We ran r2SCAN+D3(BJ)-ATM on the (100) surface of SnTe5 in P2/m (film thickness 21.9 Å) and found that its surface energy is 0.4 J m-2.
We ran PBEsol+SOC on Co2Os2Ga in Cm and found that its density of states within about 0.4 eV of the Fermi energy is 1.106 states/eV per atom and its excess enthalpy over a mechanical mixture of I4/m Os4Ga and I4/m Co4Ga is -12.92 meV per atom.
We ran DFT (r2SCAN) on the (110) surface of HfPd2Au in P4/mmm (film thickness 7.3 Å) and found that its WF is 4.6 eV.
When Y3Rh2In in P4/mmm is calculated with PET-MAD-S 1.6 (machine-learned potential), the heat of formation is -0.8 eV/atom.